Calculated properties

breaking of the Si-C bond by H2O attack on Si(OSiH₃)(OH)₂-CH₃ (a molecular model of low-k organosilicate) in aqueous media, 3 further explicit waters, in pure water, associative path by ωB97M-V/C-PCM//B3LYP-D4 (remark: this method missed its lab check; the change with temperature is unreliable; a lower path may exist) → log10 of the reaction rate per bond in 1/s from the Eyring equation for pure water at 80 °C -19.0, log10 of the reaction rate per bond in 1/s from the Eyring equation for pure water at 160 °C -14.8
Ca4Ni4Ge3 (Cmcm), r2SCAN structure, axes a < b < c by HSE06 → specific Sharvin conductance, (001) plane 0.258 ×10¹⁵ S/m², specific Sharvin conductance, (100) plane 0.518 ×10¹⁵ S/m², specific Sharvin conductance, (010) plane 0.0938 ×10¹⁵ S/m², specific Sharvin conductance, (110) plane 0.485 ×10¹⁵ S/m², specific Sharvin conductance, (101) plane 0.516 ×10¹⁵ S/m², specific Sharvin conductance, (011) plane 0.157 ×10¹⁵ S/m²
vacuum-separated ZrO₂ (110) slab containing 8 cation layers and constructed from the monoclinic structure (space group P21/c), with 2 × (O replaced by 2 F) on each face per 39 Å² cell by r2SCAN+rVV10 (remark: not checked against measurements) → specific surface energy (mean of both faces, relative to the crystal and free HF and H2O at 0 K) -0.25 J/m2, ΔE vs. bulk m-phase (P21/c) and free HF and H₂O at 0 K -76.1 meV per cation, oxygen-to-fluorine substitution energy of the bare film per O replaced by 2 F (reactant HF, byproduct H₂O, negative if favorable) -2.363 eV, absolute vacuum-level difference between the two surfaces 0.00 eV, ΔIP vs. bare film (bulk VBM reference, mean of both surfaces) 3.58 eV
CH₃CCCCH₂* on Co/Si-terminated CoSi₂(110) by optB88-vdW//rev-vdW-DF2 (remark: the same calculation in rev-vdW-DF2 missed its lab check) → formation energy relative to CH₄(g) and H₂(g) 5.15 eV
abstraction reaction SiH₂Cl₂ + H → SiH₂Cl + HCl in the gas phase by ωB97M-V//ωB97X-D3(BJ) → ΔrH(298 K) 37.3 kJ/mol, reaction Gibbs energy ΔrG at 100 °C and 1 bar 19.5 kJ/mol, reaction Gibbs energy ΔrG at 200 °C and 1 bar 15.0 kJ/mol, reaction Gibbs energy ΔrG at 300 °C and 1 bar 10.7 kJ/mol, reaction Gibbs energy ΔrG at 400 °C and 1 bar 6.6 kJ/mol
dissociation of adsorbed BHBr into adsorbed BH and Br on Mo(110) by rev-vdW-DF2 (remark: not checked against measurements) → ΔE_rxn (species adsorbed separately) -0.93 eV
monoclinic hafnium oxide, substitutional Co impurity at the Hf site (Co_Hf), charge -2, spin 3/2, about C1 symmetry, nucleus: O with 2 Hf at 1.98 to 2.00 Å and 1 Co at 2.16 Å, 2.16 Å from the atom with the most spin by HSE06 → isotropic hyperfine parameter a for ¹⁷O -10.1 MHz, anisotropic ¹⁷O hyperfine coupling constant b (A∥ = a + 2b) -2.65 MHz, ¹⁷O CQ -0.48 MHz, quadrupolar asymmetry parameter ηQ 0.77, local spin population from Voronoi analysis 0.039 electrons, s-projected spin magnetization within the atom's PAW sphere 0.004 electrons
amorphous Al₂O₃ with 7.2×10¹⁴ OH/cm², isopropoxodimethylaluminium adsorbed on a full inhibitor layer of bis(dimethylamino)dimethylsilane (bound by SiMe2(NMe2)2 + H* → SiC4H12N* + C2H7N; 1.8 per nm²), less one molecule per cell,, 1.11 nm² cell, gas at 10 Pa by transition-state theory on HSE06-D3(BJ)//r2SCAN+rVV10 (remark: not checked against measurements; one patch of a glass that a learned potential made; the slab has a lower form; with estimated vibrations) → log10 θeq of the intact molecule at 250 °C, neglecting reactions 0.0